Simulation summary

| crystal | symmetry | system | functional | remark | result |
|---|---|---|---|---|---|
| tetragonal LaPt₂Ge₂ | - | r2SCAN structure | r²SCAN | - | mean Fermi velocity 5.70 ×10⁵ m/s |
| clean TiN(100) | - | acetylacetone (enol) adsorbed, 1.16 nm² cell, gas at 10 Pa | transition-state theory on r2SCAN+rVV10 | not checked against measurements | log10 of the equilibrium fractional coverage by the intact molecule, ignoring reactions (250 °C) 0.0 |
| cubic Mo₃Al | Pm-3n, #223 | randomly located molybdenum vacancy defects (V_Mo), 3.1 per 100 lattice sites, or 4% of the Mo sites | r2SCAN on PBEsol geometries | - | rough share of the projected density of states at the Fermi level (on Al) 1 %; rough share of the projected density of states at the Fermi level (on Mo) 99 % |
| O-vacancy defect near the interface of an amorphous HfO₂ film on amorphous In₂O₃ | - | 6.5 Å into the amorphous In2O3 from interface 1, total charge +1, reaction: H in the O vacancy → the vacancy + H on a nearby anion | r²SCAN | one path at one site in one model; only H's modes are counted; not checked against measurements | zero-point correction to the forward barrier (with hydrogen) -0.041 eV; zero-point correction to the forward barrier (with deuterium) -0.029 eV; zero-point correction to the reverse barrier (with hydrogen) -0.185 eV; zero-point correction to the reverse barrier (with deuterium) -0.131 eV; zero-point correction to the reaction energy (with hydrogen) 0.144 eV; zero-point correction to the reaction energy (with deuterium) 0.102 eV |
| InGaZnO₄ in a low-density amorphous state at 4.75 g/cm³ | - | Zn atom (bonded to 4 O; to 3 O without the defect; 3.82 Å from the defect) at an O vacancy (charge 0; the missing O was bonded to 3 In; nearest metals In at 1.9 Å, In at 2.1 Å, In at 2.4 Å, Ga at 3.3 Å and Ga at 3.6 Å) | LAK on r2SCAN geometries | such values missed their lab check; a learned potential made the glass | quadrupole coupling C_Q of ⁶⁷Zn 37.7 MHz |
| amorphous InGaZnO_x (In/Ga/Zn molar ratio 2/1/3) | - | In atom (with a share of the trapped electrons; neighbours O at 2.09, 2.14, 2.26 and 2.62 Å; nearest metal Ga at 2.63 Å; 2.09 Å from the defect) at an O vacancy holding one H (charge -1; as H on metal; the missing O was bonded to 2 In, 1 Ga and 1 Zn; nearest metals In at 2.1 Å, Zn at 2.1 Å, Ga at 2.1 Å, In at 2.2 Å and Zn at 3.3 Å) | r²SCAN | not checked against measurements; a learned potential made the glass; metals trap two of the electrons, and in HSE06 such forms are almost never as stable as charge +1; includes a lasting rearrangement of the glass; without the cell's charged background, about 0.2 eV higher per unit of positive charge; with the core hole its sign may differ | initial-state In 1s binding-energy shift (relative to its element's mean in the defect-free film) 0.48 eV; initial-state In 1s binding-energy shift (relative to the same atom without the defect) 0.28 eV |
| free pair of neutral arsenic and strontium atoms | - | lowest electronic state found, spin-unrestricted | scalar-relativistic Hartree-Fock | unlike r2SCAN's | net number of unpaired spins (0.4 Å apart) 3; net number of unpaired spins (0.7 Å apart) 3; net number of unpaired spins (2.4 Å apart) 3 |
| the gas-phase dissociative ionization e⁻ + PdF2 → PdF + F⁺ + 2 e⁻ | - | - | ωB97M-V//ωB97X-D3(BJ) | not checked against measurements; a ground state's spin is unsure | thermochemical threshold energy at 0 K 20.37 eV |
| bare (001) surface of C54-TiSi₂ | - | C atom (bonded to H, C and N) of intact adsorbed pyrrole, coverage 0.64 per nm² | RPBE ΔSCF on r2SCAN+rVV10 geometries | not checked against measurements; the thin slab distorts; the surface is metastable, as it has a lower form | core-level C 1s binding-energy shift (relative to C bonded to H, N and C in gaseous pyrrole, after adding the adsorbate-free surface's work function) -1.87 eV |
| free pair of neutral sulfur and osmium atoms | - | lowest electronic state found, relative to the separate atoms | scalar-relativistic PBE0 | not checked against measurements | interaction energy (0.7 Å apart) 545.8 eV; interaction energy (0.8 Å apart) 331.2 eV; interaction energy (0.9 Å apart) 202.0 eV |
| gas-phase dissociation C2HF3 → CHF=CF + F | - | parent molecule: trifluoroethylene | ωB97M-V//ωB97X-D3(BJ) | not checked against measurements | bond dissociation energy at 0 K 5.54 eV |
| tetragonal ZrO₂:In,Ta (P42/nmc, 3.12% In and 3.12% Ta relative to all cations) | - | stress-free, one quasi-random Zr30InTaO64 cell | r2SCAN+rVV10 | - | volume per cation site 33.62 Å³ |
| alpha-aluminium oxide | - | carbon–carbon defect pair (C_Al–C_Al), charge +2, Ci symmetry, local vibrational mode: the 5th highest of 6, mostly of atoms other than the defect's C and C | r²SCAN | its lab check passed, but had no case like this | harmonic wavenumber 1043 cm-1; harmonic wavenumber (¹³C in place of ¹²C at both of the defect's C) 1042 cm-1 |
| Σ29 (423)[11-2] symmetric tilt grain boundary in fcc Al | - | - | r2SCAN + Landauer transport | this method missed its lab check | specific resistance 0.430 fΩ m²; mean electron reflection probability 37.5 %; Landauer conductance per area 0.8718 ×10¹⁵ S/m² |
| Cl at the Cu Σ3 (111)[1-10] symmetric tilt GB (fcc) | - | one solute atom per 0.66 nm² | r²SCAN | only its sign was checked against measurements | Rice-Wang change in the work of separation per solute atom (negative if embrittling) (solute left where the cleavage finds it) -3.14 eV; change in the work of separation per area (solute left where the cleavage finds it) -0.76 J/m² |
| π-Mg₃FeAl₉Si₅ | - | r2SCAN structure | HSE06 | - | ballistic conductance per area (across the (0001) plane) 0.222 ×10¹⁵ S/m²; ballistic conductance per area (across the (10-10) plane) 0.237 ×10¹⁵ S/m²; ballistic conductance per area (across the (11-20) plane) 0.242 ×10¹⁵ S/m²; ballistic conductance per area (across the (10-11) plane) 0.239 ×10¹⁵ S/m² |